Relaxed structures from a DFT study of Ca on Zr's site next to a vacancy of O in ZrO2 (P21/c); on the O site with 3 Zr at a mean 2.09 Å

They can include metastable forms, forms that only their symmetry keeps from distorting, and reference structures, such as a clean host or a free molecule. Many lattices were held, and may come from another functional. Learned potentials proposed many of the starting structures, and made any amorphous part.

A supercell with the defect (1 Ca, 95 O and 47 Zr atoms, charge -1, net moment 1 μB), relaxed in HSE06:
143
Lattice="-4.2917 -10.4497 -5.2508 4.2917 -10.4497 5.2508 -11.1685 5.2249 5.2802" pbc="T T T"
Zr -3.397 -10.226 -3.734
O -4.963 -9.121 -2.716
O -4.501 -11.799 -2.453
O -4.497 -6.581 -2.503
O -2.617 -14.776 -1.829
O -7.78 -9.573 -1.827
O -2.617 -9.542 -1.842
O -2.596 -4.259 -1.848
Zr -6.06 -10.667 -1.511
Zr -6.077 -5.472 -1.535
Zr -3.811 -13.289 -1.075
Zr -8.975 -8.07 -1.087
Zr -3.82 -8.063 -1.095
O -2.092 -17.401 -0.794
O -7.254 -12.169 -0.796
O -2.122 -12.15 -0.777
O -7.258 -6.96 -0.79
O -12.42 -6.933 -0.764
O -2.122 -6.925 -0.785
O -5.383 -14.403 -0.112
O -0.239 -14.385 -0.125
O -10.538 -9.184 -0.104
O -5.392 -9.185 -0.109
O -0.224 -9.174 -0.128
O -10.514 -3.957 -0.102
O -5.391 -3.97 -0.117
O -0.244 -3.968 -0.113
O -0.145 -19.526 -0.016
O -10.082 -6.5 0.145
O -4.931 -6.494 0.124
O -4.939 -11.718 0.151
O -3.053 -13.959 0.807
O -8.203 -8.735 0.801
O -3.069 -8.731 0.795
O -13.282 -3.553 0.812
O -8.198 -3.5 0.817
O -3.046 -3.48 0.754
Zr -1.316 -18.08 1.093
Zr -6.502 -12.846 1.115
Zr -1.34 -12.834 1.099
Zr -11.66 -7.612 1.123
Zr -6.492 -7.616 1.11
Zr -1.345 -7.622 1.103
Zr -11.64 -2.39 1.133
Zr -6.5 -2.375 1.121
Zr -1.307 -2.435 1.178
Zr -4.251 -15.456 1.542
Zr 0.917 -15.44 1.515
Zr -4.254 -10.23 1.543
Zr 0.923 -10.237 1.547
Zr -9.4 -5.003 1.545
Zr -4.238 -4.999 1.528
Zr 0.926 -5.013 1.523
Zr -4.237 0.225 1.523
Zr -9.404 -10.225 1.551
O -2.538 -16.563 1.836
O -2.55 -11.351 1.845
O -7.683 -6.117 1.835
O -2.535 -6.111 1.837
O -7.691 -0.885 1.849
O -2.51 -0.891 1.781
O -7.691 -11.349 1.851
O -12.852 -6.135 1.873
O -0.672 -14.353 2.501
O -5.805 -14.324 2.521
O -10.964 -9.092 2.528
O -5.818 -9.097 2.516
O -0.763 -9.109 2.481
O -10.953 -3.882 2.532
O -5.8 -3.876 2.505
O -0.648 -3.901 2.525
O -5.812 1.346 2.518
O -5.347 -6.561 2.744
O -5.348 -17.02 2.774
O -10.502 -11.751 2.784
O -5.365 -11.788 2.775
O -0.222 -11.818 2.758
O -10.511 -6.556 2.771
O -0.211 -6.571 2.754
O -10.511 -1.344 2.784
O -5.362 -1.338 2.759
O -8.61 -14.775 3.442
O -3.484 -14.782 3.439
O -3.502 -9.565 3.44
O 1.491 -9.568 3.415
O -8.626 -9.541 3.419
O -8.626 -4.326 3.434
O -3.466 -4.313 3.403
O -8.643 0.909 3.437
Zr -6.923 -15.896 3.748
Zr -1.769 -10.655 3.725
Zr -1.772 -5.455 3.742
Zr -6.917 -5.448 3.736
Zr -6.935 -0.214 3.743
Zr -12.071 -10.669 3.764
Zr -6.925 -10.668 3.75
Zr -12.076 -5.444 3.754
Zr -12.073 -0.223 3.758
Zr 0.397 -13.329 4.148
Zr -9.821 -13.286 4.184
Zr -4.673 -13.277 4.171
Zr -9.826 -8.055 4.174
Zr -4.687 -8.055 4.167
Zr 0.465 -8.066 4.15
Zr -9.823 -2.841 4.185
Zr -4.678 -2.836 4.164
Zr -9.864 2.421 4.163
O -2.957 -12.167 4.475
O -8.115 -12.146 4.499
O -8.113 -6.941 4.46
O -2.97 -6.944 4.464
O -8.118 -1.711 4.478
O -6.236 -9.185 5.146
O -1.1 -9.182 5.147
O -6.24 -3.955 5.129
O -10.932 -11.677 5.401
O -5.779 -11.719 5.403
O -0.62 -11.726 5.376
O -10.965 -6.498 5.392
O -5.79 -6.483 5.354
O -0.657 -6.479 5.396
O -10.939 -1.276 5.406
O -5.781 -1.27 5.392
O -10.984 3.878 5.47
O -9.047 -8.782 6.024
O -3.901 -3.517 6.039
O -3.918 -8.722 6.061
O 1.236 -8.717 6.064
O -9.043 -3.523 6.073
O -9.062 1.702 6.067
Zr -7.356 -7.592 6.388
Zr -2.205 -7.611 6.371
Zr -7.331 -2.389 6.381
Zr -5.118 -10.212 6.802
Zr -5.119 -5.016 6.809
O -8.565 -11.364 7.134
O -8.646 -6.238 7.076
O -3.364 -6.1 7.095
O -8.545 -0.902 7.116
O -6.581 -3.8 7.743
O -6.701 -9.131 7.784
O -6.109 -6.634 7.935
Ca -7.776 -5.386 9.017
